Compound, Space group, Case, Functional, Volume [Å³ per atom]
GaAl2Sb3, P3m1, ordered P3m1 structure with 17% unlike-atom pairs, HSE, 29.2
PtNi, Pmmn, uniaxial [001] strain of -2%, GGA-PBEsol, 12.9
Zn4SiGe3O12, Cm, +1% (010) biaxial strain, rigid-ion Morse (force field), 13.7
YCoIn5, P4/mmm, -, PET-OMat-S (machine-learned potential), 22.6